Computed values

cubic C (space group Fd-3m), germanium at a substitutional site adjacent to boron at a substitutional site, charge 0, spin 1/2, about C3v symmetry, nucleus: C with 4 C at 1.52 to 1.56 Å, 4.23 Å from the atom with the most spin, mean of 3 alike
functional: r2SCAN on HSE06 geometries
remark: in a test radical the isotropic part was over 25% off the all-electron value
isotropic HFCC for ¹³C: 7.29 MHz
anisotropic ¹³C HFC A_aniso (A∥ = A_iso + 2A_aniso): 2.67 MHz

3C-SiC (space group F-43m), Pt on Si's site, 3C polytype, charge -1, spin 3/2, about Td symmetry, nucleus: C with 4 Si at 1.89 Å, 5.66 Å from the atom with the most spin, mean of 12 alike
functional: HSE
isotropic HFCC for ¹³C: 0.40 MHz
anisotropic ¹³C HFC A_aniso (A∥ = A_iso + 2A_aniso): 0.12 MHz
net unpaired spin inside the atomic Voronoi polyhedron: 0.001 electrons